A B atom occupying a Mg lattice site (BMg) in magnesium oxide (charge state -1) was studied in r2SCAN (remark: such values missed their lab check, which had only other elements), where its Mg 2p ΔBE (initial state, defective minus perfect crystal, 4-atom average at 2.6 Å from the defect center) equals -0.07 eV, its Mg 2p ΔBE (initial state, defective minus perfect crystal, 4-atom average at 3.0 Å from the defect center) equals -0.41 eV, its initial-state Mg 2p core-level binding energy shift relative to the pristine crystal for an atom 4.3 Å from the defect center equals -0.71 eV and its initial-state Mg 2p core-level binding energy shift relative to the pristine crystal for an atom 4.9 Å from the defect center equals -0.76 eV.